| compound | system | theory | remark | result |
|---|---|---|---|---|
| cluster of 3 Mo atoms on the bare AlN(10-10) surface | lowest-energy structure lying parallel to the surface | r2SCAN+rVV10 | - | shortest Mo-Mo distance in the cluster 2.26 Å; min. distance to a surface nitrogen atom 2.05 Å; net Bader charge of the cluster 0.01 e; Σm_Hirshfeld over the cluster atoms (spin only) 1.4 μ_B; E_adh (vs. isolated cluster at its as-adsorbed geometry, positive if bound) 6.81 eV |
| cluster of 2 Mo atoms on Si(111) with each top Si atom bonded to one CH3 | energetically best mounded or standing shape | r2SCAN+rVV10 | - | shortest Mo-Mo distance in the cluster 2.02 Å; min. distance to a surface hydrogen atom 2.66 Å; net Bader charge of the cluster 0.07 e; Σm_Hirshfeld over the cluster atoms (spin only) 0.2 μ_B; E_adh (vs. isolated cluster at its as-adsorbed geometry, positive if bound) 0.30 eV |
| cluster of 6 Mo atoms on the bare MgO(100) surface | energetically best mounded or standing shape | r2SCAN+rVV10 | - | shortest Mo-Mo distance in the cluster 2.19 Å; min. distance to a surface oxygen atom 2.11 Å; net Bader charge of the cluster -0.12 e; Σm_Hirshfeld over the cluster atoms (spin only) 0.0 μ_B; E_adh (vs. isolated cluster at its as-adsorbed geometry, positive if bound) 4.01 eV |
| a 2-atom Mo cluster on bare RuO2(110) | lowest flat-lying form | DFT (PBEsol) | the slab's magnetism may be an artefact | shortest Mo-Mo distance in the cluster 2.46 Å; min. distance to a surface oxygen atom 1.82 Å; net Bader charge of the cluster 2.01 e; Σm_Hirshfeld over the cluster atoms (spin only) 0.0 μ_B; E_adh (vs. isolated cluster at its as-adsorbed geometry, positive if bound) 8.31 eV |
| Mo_5 on clean rutile TiO2(110) | lowest-energy structure lying parallel to the surface | r2SCAN+rVV10 | depends on the slab's thickness; the flat form isn't level | shortest Mo-Mo distance in the cluster 2.31 Å; min. distance to a surface oxygen atom 1.99 Å; net Bader charge of the cluster 2.73 e; Σm_Hirshfeld over the cluster atoms (spin only) 0.0 μ_B; E_adh (vs. isolated cluster at its as-adsorbed geometry, positive if bound) 10.57 eV |
| Mo_4 cluster on the clean Ti-terminated TiN(111) surface | lowest-energy structure lying parallel to the surface | DFT (PBEsol) | includes a change of the slab's own moment; the slab's magnetism may be an artefact | shortest Mo-Mo distance in the cluster 2.33 Å; min. distance to a surface titanium atom 2.56 Å; net Bader charge of the cluster -1.94 e; Σm_Hirshfeld over the cluster atoms (spin only) 0.0 μ_B; E_adh (vs. isolated cluster at its as-adsorbed geometry, positive if bound) 13.47 eV |
| Mo_4 cluster on α-cristobalite SiO2(101) with 4.9 single silanols per nm² | lowest-energy structure lying parallel to the surface | r2SCAN+rVV10 | may include a change of the surface itself; the flat form isn't level | shortest Mo-Mo distance in the cluster 2.18 Å; min. distance to a surface oxygen atom 2.23 Å; net Bader charge of the cluster 0.88 e; Σm_Hirshfeld over the cluster atoms (spin only) 0.0 μ_B; E_adh (vs. isolated cluster at its as-adsorbed geometry, positive if bound) 2.77 eV |